Computed values

Formula & System & Method & Remark & Result \\
\hline
methylated amorphous SiO2 (a model of SiOCH), with 2.8 Si-CH3 and 1.4 OH per nm² & reaction O-[C3H9Si]* + RuCpEt(CO)2 → O-Ru(C5H5)(CO)2* + [C3H9Si]Et (RuCpEt(CO)2 = dicarbonyl(cyclopentadienyl)(ethyl)ruthenium) at a full inhibitor layer of (dimethylamino)trimethylsilane (bound by SiMe3(NMe2) + H* → SiC3H9* + C2H7N; 0.7 per nm²), 1.45 nm² cell & r2SCAN+rVV10 & not checked against measurements; a spectator ligand has slipped on or left its metal; one patch of a glass that a learned potential made; the slab may have a lower form & reaction energy to the adsorbed products, relative to the separated reactants 1.75 eV; ΔE$_{r}$ for non-interacting reactants going to non-interacting products 2.50 eV \\
the reaction cyclo[C(CH2CH3)CH2CH2CHCH]* → EtCpH* + H* on Ru(10-15) & EtCpH: 1-ethylcyclopentadiene & optB88-vdW//rev-vdW-DF2 & not checked against measurements & reaction energy with each species adsorbed separately -0.43 eV \\
a-SiBCN (8 at.% H, Si$_{28}$B$_{24}$N$_{54}$C$_{8}$H$_{10}$ supercell) & reaction B-N + H2 → B-H + H-N of one molecule with one B-N bond, at one 1.4 Å bond picked as typical, with the attacked B bonded to 2 N and 1 C, and the leaving N to 1 H, 1 B and 1 Si at angles of 120° and 123° to the bond & r2SCAN on r2SCAN+rVV10 geometries & the same calculation in r2SCAN+rVV10 missed its lab check on reaction energies; the glass is a bond-switching model; this glass's gap and easiest reactions may be those of defects; the attacked bond doesn't fully break & net reaction energy E$_{rxn}$ (reference: molecule in vacuum and empty glass matrix, negative values favorable) 0.73 eV \\
the reaction Mo(acac)* + H* → Mo* + Hacac* on Mo(110) & Hacac: acetylacetone (enol), acac: acetylacetonate & RPBE//rev-vdW-DF2 & this method puts whole depositions too far uphill & reaction energy with each species adsorbed separately 1.20 eV \\